Calculated properties

## Si substituting for Ni at the Σ5 (210)[001] symmetric tilt grain boundary in CsCl-type NiAl, 1.36 solute atoms per nm²
DFT-PBEsol results
remark: not checked against measurements
E_seg at the most stable site vs. the same site type in bulk NiAl (negative if bound): -1.29 eV